Sr2Pd2Ge (strontium palladium germanide) (space group Fdd2) was studied in r²SCAN, where its magnetic moment equals 0.00 Bohr magnetons per atom. Mn2FeSb2 (manganese iron antimonide) (space group Pnma) was studied in r²SCAN, where its average volume per atom equals 18.1 Å³/atom. Within r2SCAN+rVV10, CsNbI3 (cesium niobium iodide) (space group P-6m2) is found to have an average volume per atom of 38.6 Å³/atom. Within r²SCAN, CuNbO3F (space group P-1) is found to have a magnetic moment of 0.00 Bohr magnetons per atom.